At the HSE06 on r2SCAN geometries level, an H atom (neighbours In at 1.80 Å (which has 4 O), In at 2.04 Å (3 O); nearest O at 2.82 and 2.86 Å) at an O vacancy holding one H (charge 0; as H on metal; the missing O was bonded to 4 In; nearest metals In at 2.2 Å, In at 2.3 Å, In at 2.6 Å, In at 2.7 Å and Ga at 3.6 Å) in InGaZnO4 (amorphous, low density, 5.53 g/cm³) (remark: not checked against measurements; a learned potential made the glass; this form is never the stable one in HSE06) shows an isotropic ¹H hyperfine coupling of 19.3 MHz, a principal ¹H hyperfine value (smallest in size) of 14.6 MHz, a principal ¹H hyperfine value (middle in size) of 15.9 MHz and a principal ¹H hyperfine value (largest in size) of 27.3 MHz.